{"formula": "LiMnSiO4", "sg": "P212121", "case": "cutoff: 4.4, rate: 1, voltage: 5.05, barrier: 0.27", "xc": "PyBaMM", "energy output of the modelled cell per cathode mass (E/m_cathode) [Wh/kg]": 0, "delivered capacity per unit cathode mass in the simulated cell [mAh/g]": 0}